[r2SCAN] tetragonal Al₂LaInSi (I4mm): resistivity times mean free path, ρλ (along c) = 15.59 10⁻¹⁶ Ω m²
[r2SCAN] hexagonal ScPdSi (P6̄m2): resistivity times mean free path, ρλ (along c) = 12.26 10⁻¹⁶ Ω m²